Simulation summary

Crystal; Symmetry; System; Theory; Result
SnCdO3; No. 12; -3% (001) biaxial strain; r2SCAN meta-GGA; "longest distance from Sn to its first shell of neighbours 2.110 Å; strain normal to the (001) plane 1.674 %"
ZrSnSr2O6; No. 25; -; DFT (PBEsol); longest distance from Sn to its first shell of neighbours 2.069 Å